| Formula | Space group | Method | Remark | Pugh's ductility index (B/G) | Longitudinal speed of sound [km/s] | vt [km/s] | vm [km/s] | θD [K] | κph,min [W/m·K] |
|---|---|---|---|---|---|---|---|---|---|
| hexagonal YAg3Zn2 | P6_3/mmc, no. 194 | DFT-r2SCAN | metallic, and in good metals electrons carry most of the heat | 3.26 | 3.80 | 1.77 | 2.00 | 224 | 0.58 |